{"formula": "interstitial H near the interface of amorphous HfO2 on amorphous In2O3", "case": "6.8 Å into the amorphous In2O3 from interface 2, bonded to 1 O at charge +1, bonded to 2 In at charge -1", "xc": "TASK", "remark": "one site in one model; shallow levels aren't counted", "most stable charge state over the full E_F range of the a-In2O3 bandgap [e]": 1}